LAK on r2SCAN geometries run on Be-substituted SiGe (F-43m, Si-site dopant fraction 6.25%, dopant concentration 1.5×10²¹ cm⁻³), atomically ordered alloy, neutral dopants on a regular lattice, r2SCAN cell of the dopant-free crystal, SOC off (remark: the same calculation in HSE06 missed its lab check) finished: computed change in the band gap (undoped host with as many holes in jellium) = 0.059 eV, optical effective mass (undoped host with as many holes in jellium) = 0.410 m_e, unscreened plasma energy (undoped host with as many holes in jellium) = 3.14 eV
TASK on r2SCAN geometries run on GaP (F-43m) with Si on 1.56% of the Ga sites (3.9×10²⁰ cm⁻³), periodic array of neutral dopants, at the undoped r2SCAN lattice, no spin-orbit coupling (remark: the same calculation in HSE06 missed its lab check) finished: computed change in the band gap (undoped host with as many electrons in jellium) = -0.013 eV